Computed values

La2PaPO4 (R-3m) (element: O, temperature: 1200, vacancies: 2) was studied in PET-MAD, by classical dynamics, where its log10 partial ionic conductivity of oxygen at 1200 K with 2% of O sites unoccupied (MD with a universal ML force field, value or upper bound) equals -0.31 S/cm and its activation energy for O diffusion with 2% O vacancies from MD with a universal potential equals 0.45 eV.